GaAs in No. 216, Si dopant on the As sublattice at the Ga-core Lomer dislocation (pure edge), Burgers vector 1/2⟨110⟩, line along ⟨110⟩, glide plane (001), core structure: 5/7 ring, one defect per 16.0 Å of line | dielectric-dependent r²SCAN hybrid on r²SCAN geometries (remark: the same calculation in r2SCAN missed its lab check in Si; may be much too strong, as the cell's other dislocations add to the shear; includes the potential of a charged line, which depends on the cell; the crystal between the cell's cores is strongly sheared) | defect–dislocation binding energy for q = -1, positive for attraction 0.12 eV
ZrSi2 in Cmcm, cleavage on the (010) plane, C49 structure, axes c < a < b, cut between atomic planes 1.53 Å apart, with Si outermost on both sides | r2SCAN | traction at a rigid opening displacement of 0.15 Å 13.9 GPa | traction at a rigid opening displacement of 0.3 Å 23.1 GPa | traction at a rigid opening displacement of 0.45 Å 27.9 GPa | traction at a rigid opening displacement of 0.6 Å 29.2 GPa | traction at a rigid opening displacement of 0.8 Å 27.7 GPa | traction at a rigid opening displacement of 1.05 Å 23.3 GPa
H-Si(111) surface with each top Si atom singly terminated, etch step (*Si)3Si(OCH3) + HF(g) → (*Si)2SiF(OCH3) + *SiH (HF breaking the Si-Si back bond), 1.15 nm² surface cell | r²SCAN+rVV10 (remark: its k-points omit Γ, so the gap may be too wide) | position of the slab's highest filled level prior to reaction, with the vacuum level set to zero -4.88 eV | vacuum-referenced lowest unoccupied eigenvalue of the slab prior to the step -3.46 eV
NbAs in I41md, free-standing 0.69 nm thick (100) film, 4 atomic layers, with 2.4 O atoms/nm² adsorbed in an ordered layer on the top face | PBEsol on rescaled r²SCAN geometries (remark: a slightly lower magnetic state may exist) | Fermi-level DOS normalized per conductor atom 0.784 states/(eV atom)
unpassivated (110) face of rutile-structured TiO2, ordered monolayer of the phosphonic acid C6H6F9O3P (R-PO(OH)2 → RPO3H* + H*, R = 1H,1H,2H,2H-perfluorohexyl, H* on a surface anion), molecular coverage 3.49 nm⁻², 2 per periodic cell | optB88-vdW on rev-vdW-DF2 geometries (remark: this kind of calculation missed its lab check; sensitive to the slab's thickness; such changes were mostly too negative; protons moved, so the layer isn't quite the equation's product) | ΔWF upon coating (vacuum-level offset, band bending not included) 0.11 eV
TiSi in No. 62, rearranged defect that replaces one Ti with B | LAK + defect scattering theory (remark: not checked against measurements; only the initial slope, as a whole at.% may add far less; less reliable, as a host atom has left its site) | direction-averaged residual resistivity per atomic percent in the dilute limit 71.6 μΩ cm per at.%
AlI3* → AlI2* + I* on Al3Ta(110), Al-terminated, 8.6 CH3O nm⁻² precoverage, surface cell area 1.4 nm² | harmonic transition-state theory on optB88-vdW//rev-vdW-DF2 (remark: the same calculation in rev-vdW-DF2 missed its lab check on clean surfaces' barriers; the layer has a lower arrangement that the search missed; the surface itself rearranges; only an estimate, as no saddle converged; may be too fast, as any rise to the separated fragments isn't counted) | log10 of the reactive sticking probability at 300 °C, assuming no blocking by the layer -3.3
amorphous InGaO_x (In/Ga = 3/1), In atom (bonded to 6 O at 2.07 to 2.49 Å), defect-free, melt-quenched sample 8 | r2SCAN (remark: such values missed their lab check, which had only other elements; a learned potential made the glass; the sign means little, as η is near 1) | nuclear quadrupole interaction constant C_Q(¹¹⁵In) -225 MHz | asymmetry parameter η of the electric field gradient tensor 0.91
insertion SiHCl3(g) + GeH2(g) → GeH2ClSiHCl2(g) | transition-state theory with Eckart tunneling on PBE0-D3(BJ)//ωB97X-D3(BJ) (remark: the same calculation in ωB97M-V missed its lab check on rates; may be far slower at low pressure) | log10 rate constant (cm3 molecule-1 s-1, 100 °C, high-P limit) -13.2 | log10 rate constant (cm3 molecule-1 s-1, 200 °C, high-P limit) -13.3 | log10 rate constant (cm3 molecule-1 s-1, 300 °C, high-P limit) -13.4 | log10 rate constant (cm3 molecule-1 s-1, 400 °C, high-P limit) -13.4
amorphous InGaZnO_x (In/Ga/Zn molar ratio 1/1/2), O atom (bonded to 2 Ga and 1 Zn; 2.59 Å from the defect) at interstitial H (charge -1; as a hydroxyl; nearest metals Zn at 2.5 Å, Ga at 2.5 Å, Zn at 2.6 Å, Ga at 2.7 Å and Zn at 2.8 Å) | HSE06 on r²SCAN geometries (remark: such values missed their lab check; a learned potential made the glass; metals trap two of the electrons, and in HSE06 such forms are almost never as stable as charge +1; includes a lasting rearrangement of the glass) | ¹⁷O quadrupolar coupling constant C_Q 5.32 MHz
*CH3CH2CH2CH3 → *CH3CH2CH2CH2 + *H over Rh(100) | harmonic transition-state theory on rev-vdW-DF2 (remark: this method missed its lab check on barriers) | lg(k_fwd/s⁻¹) at 200 °C 8.4 | lg(k_fwd/s⁻¹) at 300 °C 9.0 | lg(k_fwd/s⁻¹) at 400 °C 9.5 | 300 °C reverse rate constant per site at unit coverages, log10(k/s⁻¹) 8.0 | log10 of the fraction of gas-phase collisions with the surface that lead to reaction at 300 °C -1.7
SiH2Br* → SiHBr* + H* on the Sc/Si-terminated ScSi(010) surface (lattice constants c < a < b) | RPBE//rev-vdW-DF2 (remark: a bond is so stretched that an adsorbate may be little more than its pieces; the saddle has no imaginary mode on a rigid slab) | transition-state energy relative to the adsorbed reactant 0.61 eV
gaseous SiH2Me, name: dihydrido(methyl)silicon | binary-encounter-Bethe (BEB) theory on G0W0 levels//ωB97X-D3(BJ) (remark: not checked against measurements) | electron-impact ionisation rate coefficient for Maxwellian electrons at kT = 2 eV 3.4e-16 m³/s | electron-impact ionisation rate coefficient for Maxwellian electrons at kT = 3 eV 2.3e-15 m³/s | electron-impact ionisation rate coefficient for Maxwellian electrons at kT = 5 eV 1.3e-14 m³/s | electron-impact ionisation rate coefficient for Maxwellian electrons at kT = 10 eV 6.2e-14 m³/s
non-crystalline HfO2 layer over a non-crystalline SiO2 underlayer, interstitial H (charge -1; 1.8 Å into the amorphous SiO2 from the interface; nearest its centre are H at 0.0 Å, Hf at 1.8 Å and O at 2.6 Å) in a stack | PBEsol on HSE06 geometries (remark: atoms' shifts narrowly missed their lab check; one small model of the interface) | change in initial-state O 1s binding energy caused by the defect at one atom 3.2 Å from its centre -0.18 eV | change in initial-state O 1s binding energy caused by the defect at one atom 3.3 Å from its centre -0.23 eV | change in initial-state Si 2p binding energy caused by the defect at one atom 3.4 Å from its centre -0.25 eV | change in initial-state Si 2p binding energy caused by the defect at one atom 3.5 Å from its centre -0.33 eV | change in initial-state Si 2p binding energy caused by the defect at one atom 3.6 Å from its centre -0.23 eV | change in initial-state O 1s binding energy caused by the defect at one atom 3.6 Å from its centre -0.18 eV
Si3N4 film on the Si(001) substrate, N atom (bonded to 1 H at 1.01 Å and 2 Si at 1.72 to 1.73 Å; bonded to the added H; 0.4 Å into the amorphous Si3N4 from the interface) at interstitial H (charge 0; spin moment 1 μB; 0.3 Å into the Si from the interface) in a stack | PBEsol ΔSCF on HSE06 geometries (remark: atoms' shifts narrowly missed their lab check; one small model of the interface; the H stays a proton, with its electrons on the stack's own atoms) | initial-state contribution to the N 1s core-level shift relative to the mean line position inside defect-free amorphous Si3N4 -0.06 eV | final-state relaxation component of the nitrogen 1s photoemission shift from the average line inside the amorphous Si3N4 before the defect is introduced -0.15 eV
polar o-Hf0.75Zr0.25O2 with 12.5% of the cations replaced by Y and 3.12% of the O sites left vacant as compensation, cell and ions relaxed to zero stress, single Hf21Zr7Y4O62 SQS cell, single-domain state, 1 along the long axis, 3 along P measured from the fluorite phase | LDA (remark: not checked against measurements) | d33 -1.8 pm/V | d31 3.1 pm/V | d32 -3.1 pm/V | d15 4.3 pm/V | d24 11.8 pm/V | clamped-film piezoelectric coefficient d33,f along c -1.92 pm/V